PBEsol on HSE06 geometries predicts that B on N's site next to interstitial H in h-BN (space group P63/mmc) (at the measured lattice, charge 0, spin 1/2, about Cs symmetry, nucleus: N with 3 B at 1.43 to 1.46 Å, 2.55 Å from the atom with the most spin, mean of 2 alike) has an isotropic part of the nitrogen-14 hyperfine tensor of 3.34 MHz, a ¹⁴N anisotropic hyperfine constant b (A∥ = a + 2b) of 1.51 MHz, a ¹⁴N nuclear quadrupole coupling constant of -0.59 MHz and an atomic spin population (Voronoi partitioning) of 0.026 electrons.
PBEsol on HSE06 geometries gives the gallium-nitrogen pair (Ga(Al)–Nᵢ) in wurtzite aluminum nitride (space group P6₃mc, No. 186) (charge +2, spin 1/2, about C1 symmetry, nucleus: N with 1 N at 1.18 Å and 1 Al at 1.94 Å, part of the defect and with the most spin) an isotropic part of the nitrogen-14 hyperfine tensor of 11.1 MHz, a ¹⁴N anisotropic hyperfine constant b (A∥ = a + 2b) of 28.6 MHz, a ¹⁴N nuclear quadrupole coupling constant of 4.59 MHz and an atomic spin population (Voronoi partitioning) of 0.519 electrons.
hybrid DFT (HSE06) predicts that the cadmium-gallium pair (Cd(Ga)–Gaᵢ) in wurtzite gallium nitride (space group P6₃mc, No. 186) (charge +1, spin 1/2, about Cs symmetry, nucleus: N with 5 Ga at 2.00 to 2.17 Å, 2.02 Å from the atom with the most spin, mean of 2 alike) (remark: this charge is never the stable one) has an isotropic part of the nitrogen-14 hyperfine tensor of 34.2 MHz, a ¹⁴N anisotropic hyperfine constant b (A∥ = a + 2b) of 2.80 MHz, a ¹⁴N nuclear quadrupole coupling constant of 0.70 MHz, an electric field gradient asymmetry parameter of 0.32, an atomic spin population (Voronoi partitioning) of 0.061 electrons and an atomic s spin population ρ_s (PAW sphere) of 0.011 electrons.
hybrid DFT (HSE06) gives silver replacing silicon (Ag(Si)) in beta-silicon nitride (space group P6₃/m, No. 176) (charge 0, spin 3/2, about Cs symmetry, nucleus: N with 2 Si at 1.71 Å and 1 Ag at 2.05 Å, 3.07 Å from the atom with the most spin) an isotropic part of the nitrogen-14 hyperfine tensor of 15.7 MHz, a ¹⁴N anisotropic hyperfine constant b (A∥ = a + 2b) of 6.26 MHz, a ¹⁴N nuclear quadrupole coupling constant of 2.68 MHz, an electric field gradient asymmetry parameter of 0.81, an atomic spin population (Voronoi partitioning) of 0.479 electrons and an atomic s spin population ρ_s (PAW sphere) of 0.022 electrons.